trigonal CaSn2Te3 (space group #164) by r2SCAN+rVV10 → elastic constant (C11) 78.5 GPa, elastic constant (C12) 20.3 GPa, elastic constant (C13) 33.6 GPa, elastic constant (C33) 68.9 GPa, elastic constant (C44) 42.4 GPa, elastic constant (C14) 18.0 GPa